First-principles data

A (001) slab of tetragonal CrNi$_4$ (I4/m) (5.2 Å thin film) was studied in PBEsol, where its WF equals 4.88 eV.

The (010) surface of MgHgS2 (Pmc21) (21.0 Å film) was studied in PBEsol, where its surface energy σ equals 0.24 J/m^2.

Within optB88-vdW, a (100) slab of orthorhombic PdGa$_3$ (Cmcm) (5.1 Å thin film) is found to have a theoretical band-gap energy of 0.00 eV.

A substitutional bismuth impurity at the tellurium site ($\mathrm{Bi_{Te}}$) in orthorhombic ordered ZnS$_{0.75}$Te$_{0.25}$ (Amm2) (1/4 substitution) was studied in r²SCAN+D3(BJ), where its substitutional energy equals 2.25 eV.

Within SevenNet-l3i5 (machine-learned potential), orthorhombic Pd$_4$Hg$_3$ (Immm) is found to have an arithmetic mean of the Voigt and Reuss shear moduli of 25.96 GPa, a Young's modulus (Voigt–Reuss–Hill average) of 72.65 GPa, a max. Γ phonon freq. (computed cell) of 152.9 cm-1, a VRH Poisson's ratio of 0.399, a polycrystalline longitudinal sound velocity of 3.360 km s⁻¹ and a polycrystalline transverse sound velocity of 1.375 km s⁻¹.

P substituting for C (next to 6 Zr) in YZr3C2S2 (P3m1) (1 in 8) was studied in HSE06, where its N(E) within ~0.4 eV of E$_F$ equals 0.252 states/eV per atom.

monoclinic Nb$_4$VC$_5$ (C2/m) was studied in HSE06, where its theoretical band-gap energy equals 0.00 eV.

trigonal RuNiCu$_8$Al$_2$ (P3m1) was studied in HSE03, where its N(E) within ~0.4 eV of E$_F$ equals 0.388 states/eV per atom.